First-principles data

Task: estimate the MACE-MPA-0 (machine-learned potential) result for a neutral Bi vacancy (V_Bi) in half-Heusler LiMgBi in #216 (24-atom cell, from the pure elements).
Answer: formation energy 2.48 eV

Task: estimate the PBE+D3 result for neutral antisite In on the As sublattice (In_As) (site 1 of 2) in In3As2Sb in #156 (24-atom cell, from the pure elements) (remark: doubtful: it includes the strain energy of another functional's geometry).
Answer: formation energy 1.62 eV

Task: estimate the r2SCAN result for a neutral Mg vacancy (V_Mg) (site 5 of 5) in Mg5ZnO6 in #8 (36-atom cell, from the pure elements).
Answer: formation energy 8.76 eV

Task: estimate the PBE result for a neutral Mg vacancy in MgZnO2 in P-4m2 (32-atom cell, from the pure elements).
Answer: formation energy 8.05 eV